Computed values

Formula & Space group & System & Functional & Remark & Nonradiative electron capture barrier in the Marcus approximation, charge state -1 before capture [eV] \\
\hline
monoclinic HfO2 & P21/c & In on Hf's site next to a vacancy of O, on the O site with 3 Hf neighbours at a mean 2.08 Å, net spin 0 μB at charge -1 and 1 μB at charge -2 & HSE06 & from an extrapolated curve; such barriers missed their lab check, and real ones can be far lower & 0.11 \\